Computed values

r2SCAN+rVV10 gives a 4-atom Ru cluster on TiN(111), with a full layer of O in the places of the next N, and H on one O in three (most stable horizontal arrangement) (remark: the flat form may be barely stable, or a saddle; an idealized termination) a closest Ru···Ru contact within the cluster of 2.25 Å, a nearest-neighbour distance to surface O of 2.01 Å, an overall charge state of the cluster from Bader charge analysis of 0.88 e, a cluster net spin magnetic moment from Hirshfeld analysis of 0.8 μB and an adhesion energy relative to the free cluster frozen in its supported geometry (positive = bound) of 3.91 eV. r2SCAN+rVV10 predicts that Ru5 cluster adsorbed on the clean ($\bar{1}$11) surface of monoclinic HfO$_2$ (minimum-energy piled-up or vertical arrangement) has a closest Ru···Ru contact within the cluster of 2.26 Å, a nearest-neighbour distance to surface O of 2.01 Å, an overall charge state of the cluster from Bader charge analysis of 0.29 e, a cluster net spin magnetic moment from Hirshfeld analysis of 3.9 μB and an adhesion energy relative to the free cluster frozen in its supported geometry (positive = bound) of 7.19 eV. r2SCAN+rVV10 predicts that a 3-atom Ru cluster on bare NiSi(010), in the setting Pnma, whose b is the shortest axis (lowest-energy structure found, surface reactions included) (remark: may include a change of the surface itself; it reacts with the surface, and a lower structure may well be missing; the thin slab distorts; the surface is metastable, as it has a lower form) has a closest Ru···Ru contact within the cluster of 2.87 Å, a nearest-neighbour distance to surface Si of 2.28 Å, an overall charge state of the cluster from Bader charge analysis of -2.27 e, a cluster net spin magnetic moment from Hirshfeld analysis of 0.0 μB and an adhesion energy relative to the free cluster frozen in its supported geometry (positive = bound) of 18.10 eV. r2SCAN+rVV10 predicts that Ru5 cluster adsorbed on clean IrO$_2$(110) (most stable horizontal arrangement) (remark: may include a change of the surface itself; the thin slab distorts) has a closest Ru···Ru contact within the cluster of 2.27 Å, a nearest-neighbour distance to surface O of 1.98 Å, an overall charge state of the cluster from Bader charge analysis of 2.35 e, a cluster net spin magnetic moment from Hirshfeld analysis of 2.0 μB and an adhesion energy relative to the free cluster frozen in its supported geometry (positive = bound) of 14.45 eV. r2SCAN+rVV10 gives the α-MoO$_3$(010)-supported Ru_4 cluster (bare support) (minimum-energy piled-up or vertical arrangement) (remark: an atom lies within the surface) a closest Ru···Ru contact within the cluster of 2.31 Å, a nearest-neighbour distance to surface O of 1.97 Å, an overall charge state of the cluster from Bader charge analysis of 2.47 e, a cluster net spin magnetic moment from Hirshfeld analysis of 4.0 μB and an adhesion energy relative to the free cluster frozen in its supported geometry (positive = bound) of 7.11 eV. r2SCAN+rVV10 gives adsorbed Ru cluster of size n = 5 on Ta(110) (most stable horizontal arrangement) a closest Ru···Ru contact within the cluster of 2.74 Å, a nearest-neighbour distance to surface Ta of 2.41 Å, an overall charge state of the cluster from Bader charge analysis of -4.01 e, a cluster net spin magnetic moment from Hirshfeld analysis of 1.4 μB and an adhesion energy relative to the free cluster frozen in its supported geometry (positive = bound) of 27.40 eV. r2SCAN+rVV10 gives a 2-atom Ru cluster on the β-Si$_3$N$_4$(10$\bar{1}$0) surface terminated by 4.5 NH$_2$ and 4.5 NH per nm² (minimum-energy piled-up or vertical arrangement) (remark: may include a change of the surface itself) a closest Ru···Ru contact within the cluster of 2.16 Å, a nearest-neighbour distance to surface N of 2.15 Å, an overall charge state of the cluster from Bader charge analysis of -0.11 e, a cluster net spin magnetic moment from Hirshfeld analysis of 3.9 μB and an adhesion energy relative to the free cluster frozen in its supported geometry (positive = bound) of 2.36 eV. r2SCAN+rVV10 predicts that Ru 2-atom cluster on dimerized Ge(100)-(2×1) carrying a single H on every dimer atom (lowest-energy structure found, surface reactions included) (remark: may include a change of the surface itself; it reacts with the surface, and a lower structure may well be missing) has a closest Ru···Ru contact within the cluster of 2.61 Å, a nearest-neighbour distance to surface H of 1.57 Å, an overall charge state of the cluster from Bader charge analysis of 0.06 e, a cluster net spin magnetic moment from Hirshfeld analysis of 0.0 μB and an adhesion energy relative to the free cluster frozen in its supported geometry (positive = bound) of 6.89 eV.